formula	space group	case	functional	remark	result
ScHfZr2	P4/mmm	Y substituting for Hf, 1 in 8	mBEEF	-	average DOS within approximately ±0.4 eV of the Fermi level 1.375 states/eV per atom
HfZr4C5	C2/m	Ti substituting for Zr (site 1 of 2), 1 in 12	r²SCAN+SOC	-	average DOS within approximately ±0.4 eV of the Fermi level 0.136 states/eV per atom
orthorhombic Mo2Rh5Co	Amm2, orthorhombic	neutral Mo-on-Rh antisite defect (site 2 of 3), 32-atom supercell	PBEsol	-	average DOS within approximately ±0.4 eV of the Fermi level 0.809 states/eV per atom
Y7Pt3	P63mc	-	HSE03	-	average DOS within approximately ±0.4 eV of the Fermi level 1.232 states/eV per atom
W10GeSi5	C2	Ga substituting for Si (next to 2 Ge and 8 W), 1 in 10	HSE06	-	average DOS within approximately ±0.4 eV of the Fermi level 0.409 states/eV per atom
trigonal NbTi2C3	P-3m1, trigonal	-	BLYP	-	average DOS within approximately ±0.4 eV of the Fermi level 0.285 states/eV per atom
CsCl-type cobalt monosilicide	-	Cd dopant on a Co site, 1 out of 16	BEEF-vdW	-	average DOS within approximately ±0.4 eV of the Fermi level 0.663 states/eV per atom; spin polarization near the Fermi level -34.96 %; total spin magnetic moment of the cell 6.737 μB; largest on-site spin moment 0.641 μB
rhombohedral Nb3Mo3AgAl	R3, rhombohedral	neutral Ag-on-Mo antisite defect, 32-atom supercell	PBEsol	-	average DOS within approximately ±0.4 eV of the Fermi level 0.911 states/eV per atom
orthorhombic Nb2TiVO8	Imm2, orthorhombic	-	PBEsol	-	average DOS within approximately ±0.4 eV of the Fermi level 0.456 states/eV per atom; spin polarization near the Fermi level 49.63 %; largest on-site spin moment 1.545 μB
cubic TmAuSn	F-43m, cubic	Zr dopant on a Tm site, 1 out of 8	HSE06	-	average DOS within approximately ±0.4 eV of the Fermi level 0.557 states/eV per atom; spin polarization near the Fermi level -78.21 %; total spin magnetic moment of the cell 13.54 μB; largest on-site spin moment 2.006 μB
tetragonal MgRh2Ga4	P4_2/mnm, tetragonal	neutral Ga vacancy, 28-atom supercell	LDA	-	average DOS within approximately ±0.4 eV of the Fermi level 0.392 states/eV per atom
orthorhombic Ni5In3	Cmmm, orthorhombic	-	GAM	doubtful: the average over energy may be far from the value at the Fermi level itself, and can even change the other way	average DOS within approximately ±0.4 eV of the Fermi level 0.588 states/eV per atom
cubic Rh4InSe8	F-43m, cubic	I dopant on a Se site (3-fold site), 12.5% I doping	OFR2	-	average DOS within approximately ±0.4 eV of the Fermi level 0.302 states/eV per atom
spinel manganese ferrite	Fd-3m, cubic	Ru dopant on a Fe site, 1 out of 8	r2SCAN	doubtful	average DOS within approximately ±0.4 eV of the Fermi level 0.353 states/eV per atom; spin polarization near the Fermi level -36.87 %; total spin magnetic moment of the cell 51.83 μB; largest on-site spin moment 4.203 μB
rhombohedral ZrTaC2	R-3m, rhombohedral	neutral C vacancy (next to 6 Ta), 32-atom supercell	PBEsol	-	average DOS within approximately ±0.4 eV of the Fermi level 0.274 states/eV per atom
tetragonal RuRhPt6	P4/mmm, tetragonal	neutral Ru-on-Rh antisite defect, 32-atom supercell	r2SCAN	-	average DOS within approximately ±0.4 eV of the Fermi level 1.419 states/eV per atom
monoclinic AgCuNiSn	P2_1/m, monoclinic	-	optPBE-vdW	-	average DOS within approximately ±0.4 eV of the Fermi level 0.384 states/eV per atom
CrRh7	Fm-3m	neutral Cr vacancy, 32-atom cell	r²SCAN+rVV10	-	average DOS within approximately ±0.4 eV of the Fermi level 1.088 states/eV per atom; spin polarization near the Fermi level 15.96 %; largest on-site spin moment 2.848 μB
triclinic Hf3ZrO	P1, triclinic	P dopant on an O site (next to 5 Hf and 1 Zr), 1 out of 6	HSE06	-	average DOS within approximately ±0.4 eV of the Fermi level 0.443 states/eV per atom
trigonal Mg3Y3Pt2Cu	P31m, trigonal	neutral Pt vacancy, 27-atom supercell	r2SCAN	-	average DOS within approximately ±0.4 eV of the Fermi level 0.700 states/eV per atom
triclinic Sn3Si4C3	P1, triclinic	-	HSE12s	-	average DOS within approximately ±0.4 eV of the Fermi level 0.159 states/eV per atom
YAuGe	Cmcm	-	HSE06	-	average DOS within approximately ±0.4 eV of the Fermi level 0.307 states/eV per atom
LaSc2Ni	P4/mmm	Co substituting for Ni, 1 in 8	r²SCAN+rVV10	-	average DOS within approximately ±0.4 eV of the Fermi level 1.027 states/eV per atom
trigonal Ti9In2GaN3	P-3m1, trigonal	-	vdW-DF-cx	-	average DOS within approximately ±0.4 eV of the Fermi level 1.073 states/eV per atom
orthorhombic TaIr	Pmma, orthorhombic	Pb dopant on an Ir site (site 2 of 2), 1 out of 12	HSE12	-	average DOS within approximately ±0.4 eV of the Fermi level 0.542 states/eV per atom
CoPt2Al4	R-3m	neutral Pt vacancy, 28-atom cell	OFR2	-	average DOS within approximately ±0.4 eV of the Fermi level 0.273 states/eV per atom
monoclinic Pt2S2SeTe	P2/m, monoclinic	-	HSE06	-	average DOS within approximately ±0.4 eV of the Fermi level 0.088 states/eV per atom
tetragonal CaYRh2	P4/mmm, tetragonal	-	PBEsol	-	average DOS within approximately ±0.4 eV of the Fermi level 0.428 states/eV per atom
trigonal HfTiBr6	P-31m, trigonal	neutral H interstitial, 24-atom supercell	HSE06+D3(BJ)	-	average DOS within approximately ±0.4 eV of the Fermi level 0.010 states/eV per atom; total spin magnetic moment of the cell 3 μB; largest on-site spin moment 1.504 μB
monoclinic HfZr3SeTe7	Pm, monoclinic	neutral Te vacancy (site 2 of 7), 24-atom supercell	r²SCAN+SOC	-	average DOS within approximately ±0.4 eV of the Fermi level 0.402 states/eV per atom
orthorhombic LaYPt2	Amm2, orthorhombic	Ca dopant on a La site, 1 out of 6	r2SCAN	-	average DOS within approximately ±0.4 eV of the Fermi level 0.629 states/eV per atom
trigonal CV2	P-3m1, trigonal	Ru dopant on a vanadium site, 1 out of 18	HSE06	doubtful: the average over energy may be far from the value at the Fermi level itself, and can even change the other way	average DOS within approximately ±0.4 eV of the Fermi level 0.394 states/eV per atom